r2SCAN shifted to the HSE06 gap run on Te2O5 [P21] finished: long-wavelength refractive index = 2.04, high-frequency dielectric constant ε∞ = 4.17, refractive index n (λ = 589 nm) = 2.12, long-wavelength Δn = 0.168, birefringence at 589 nm = 0.204, Abbe number Vd = 18
r2SCAN run on BaSrMnZn2As2O2 [I4mm, No. 107] finished: formation enthalpy = -1.56 eV/atom
r2SCAN run on K2Pt(IO3)6 [R-3, No. 148] finished: K0 = 29 GPa
r2SCAN run on WCr2 [Fd-3m, No. 227] finished: wavelength of the reflectance dip = 740 nm, reflectance at the dip = 58 %